Crystal  Symmetry  System  Functional  Remark  Result
InP  -  magnesium–vacancy defect pair ($\mathrm{Mg_{In}}$–$\mathrm{V_{P}}$), charge 0, atom: P with 1 Mg at 2.45 Å and 3 In at 2.54 to 2.55 Å, 2.5 Å from the defect  PBEsol ΔSCF on r2SCAN geometries  such values missed their lab check, which had only other elements; one k-point can split like atoms by about 0.3 eV  change in phosphorus 2p binding energy from its perfect-crystal value -0.34 eV
GaP  -  gallium–phosphorus divacancy ($\mathrm{V_{Ga}}$–$\mathrm{V_{P}}$), charge -2, atom: P with 3 Ga at 2.31 to 2.32 Å, 2.1 Å from the defect  PBEsol ΔSCF on r2SCAN geometries  such values missed their lab check, which had only other elements; one k-point can split like atoms by about 0.3 eV  change in phosphorus 2p binding energy from its perfect-crystal value -1.33 eV
4H-SiC  -  gallium–phosphorus defect pair ($\mathrm{Ga_{Si}}$–$\mathrm{P_{C}}$), 4H polytype, charge 0, on the C site with 4 Si at 1.89 Å and the Si site with 4 C at 1.89 to 1.90 Å, atom: P with 3 Si at 2.12 to 2.13 Å and 1 Ga at 2.20 Å, part of the defect  HSE06 ΔSCF on r2SCAN geometries  such values missed their lab check, which had only other elements  P 2p core-level shift with respect to P_Si in the +1 charge state -3.92 eV
HfSiO$_4$  I4$_1$/amd  phosphorus–phosphorus defect pair ($\mathrm{P_{Si}}$–$\mathrm{P_{Si}}$), charge 0, atom: P with 4 O at 1.54 to 1.55 Å, part of the defect  HSE06 ΔSCF on r2SCAN geometries  such values missed their lab check, which had only other elements  P 2p core-level shift with respect to P_Si in the +1 charge state -0.29 eV
In-terminated InP(001)/Al$_2$O$_3$ heterostructure  -  added P atom (bonded to 3 O at 1.50 to 1.60 Å and 1 P at 2.16 Å; 0.4 Å into the InP from the interface) at P on In's site (charge +2; 0.4 Å into the InP from the interface) in a stack  PBEsol ΔSCF on HSE06 geometries  atoms' shifts narrowly missed their lab check; one small model of the interface; includes a wider rearrangement of the stack; atoms move off their sites  P 2p binding energy shift referenced to the average in the interior of defect-free InP 4.60 eV; ΔE$_{init}$(P 2p) relative to the mean binding energy inside defect-free InP 3.28 eV; screening contribution to the P 2p core-level shift, referenced to the average inside the InP without the defect 1.32 eV